Computed values

W₃MoO₁₂ (Pmm2) was studied in CHGNet 0.3.0 (machine-learned potential), where its frequency of the lowest Γ-point optical mode (negative values denote imaginary frequencies) equals -86.11 1/cm.
Within PET-MAD-S 1.6+D3(BJ) (machine-learned potential), CdZnO2 (R3m) is found to have a frequency of the lowest Γ-point optical mode (negative values denote imaginary frequencies) of 29.96 1/cm.
Within PET-OMat-S (machine-learned potential), TiCoCu₂Al₂ (Amm2) is found to have a frequency of the lowest Γ-point optical mode (negative values denote imaginary frequencies) of 86.49 1/cm.
Sc₃TiN₄ (Pm3̄m) was studied in DFT-LDA, where its frequency of the lowest Γ-point optical mode (negative values denote imaginary frequencies) equals 247.3 1/cm.